r²SCAN predicts that Cs₂Ag₃H₅ in C2/m, no. 12 has an Ag-site bond distance averaged over the first neighbor shell of 2.290 Å.
r2SCAN+D3(BJ) predicts that C₂H₃AgClN in P2₁/m, no. 11 has an Ag-site bond distance averaged over the first neighbor shell of 2.031 Å.